- Si(100)(2×1) with two Cl atoms per dimer (one on each Si), etch step (*Si)2(*SiCl)SiCl → the surface without it + SiCl2(g) (SiCl2 leaving, with its neighbour's Cl; biaxially strained by -2%), 1.14 nm² cell: r²SCAN+rVV10 (remark: for the first to leave a perfect terrace) zero-point correction to the reaction energy (to the separated products) -0.13 eV
- (2×1)-reconstructed Si0.5Ge0.5(100) surface with each dimer atom terminated by one fluorine atom, etch step (*Si)2SiF2 → the surface without it + SiF2(g) (SiF2 leaving; once the site has reacted with 1 F2), at the Si that starts bonded to F at 1.59, F at 1.59, Si at 2.34 and Si at 2.34 Å, whose 2.34 Å bond breaks, 1.22 nm² cell: r²SCAN+rVV10 (remark: one random arrangement of the alloy) zero-point correction to the reaction energy (to the separated products) -0.11 eV